At the HSE level, the Ga(Ge)-Ga(Ge) associate in tetragonal GeO2 (charge 0, spin 1, about Cs symmetry, nucleus: O with 1 Ge at 1.93 Å and 2 Ga at 2.04 to 2.06 Å, with the most spin) shows a principal ¹⁷O hyperfine value (smallest in size) of 37.5 MHz, a principal ¹⁷O hyperfine value (middle in size) of 38.6 MHz, a principal ¹⁷O hyperfine value (largest in size) of -157 MHz and a core-polarization part of the isotropic ¹⁷O hyperfine coupling of 55.4 MHz.